Simulation summary

formula	symmetry	system	functional	result
Sn3Pb3C4Ge2	P3m1	at 1.5 GPa	LDA	density of states within about 0.4 eV of the Fermi level 0.203 states/eV per atom
GdCo2Pb9	P6/mmm	-	PBE+U	lattice constant a 9.406 Å; lattice constant c 4.466 Å